First-principles data

r2SCAN gives a Ga atom (bonded to 4 O at 1.80 to 1.92 Å) (the lower in coupling of 2 such) in amorphous In-Ga-Zn oxide (In:Ga:Zn = 2:3:1) (defect-free, quenched sample 3) (remark: such values missed their lab check; a learned potential made the glass) a quadrupole coupling C_Q of ⁷¹Ga of 19.0 MHz and a field-gradient asymmetry η of 0.75.
r2SCAN predicts that a Ga atom (bonded to 4 O; 3.60 Å from the defect) at an O vacancy (charge +2; the missing O was bonded to 3 Ga; nearest metals Ga at 1.8 Å, Ga at 2.5 Å, Ga at 2.5 Å, Ga at 2.5 Å and Ga at 3.1 Å) in non-crystalline Ga<sub>2</sub>O<sub>3</sub> (remark: such values missed their lab check; a learned potential made the glass; includes a lasting rearrangement of the glass; the sign means little, as η is near 1) has a quadrupole coupling C_Q of ⁷¹Ga of 18.5 MHz and a field-gradient asymmetry η of 0.91.